Simulation summary

Crystal  Space group  Case  Method  E_surf [J/m^2]
Sr₂CuNiN₂  P2₁/m  (001) surface plane  r2SCAN  1.4
Ag₁₁Sb  P-3m1  (0001) surface plane  r2SCAN  0.7
RuSb₂Te  P-1  (11-1) surface plane  r2SCAN+rVV10  1.0
La₂NSe  R-3m  (10-14) surface plane  r2SCAN  0.6